Computed values

Calculations on the lutetium–niobium complex (Lu_Hf–Nb_Hf) in baddeleyite-type hafnium(IV) oxide (ground-state configuration in each charge state) with HSEsol (remark: the supercell may bias an open shell's anisotropy; not checked against measurements) yield a strain derivative of the defect formation energy, dE_f/dε, for biaxial tension in the (001) plane, q = -1, E_F at the VBM of -80 meV/% and a strain sensitivity of the charged-state formation energy at the VBM, q = -1, uniaxial tensile stress along [100], signed per unit tensile strain of -71 meV/%.